Formula	System	Method	Remark	Segregation energy at the most stable site, relative to a substitutional site in bulk RuAl (negative = favorable segregation) [eV]
Cu replacing Ru at the Σ9 (221) symmetric tilt boundary about [1-10] in CsCl-type RuAl	one solute atom per 0.80 nm²	RPBE	not checked against measurements	-0.18